Simulation summary

- Ba2AuZn3 (Fmmm), element: Au: r²SCAN ¹⁹⁷Au quadrupole splitting 3.35 mm/s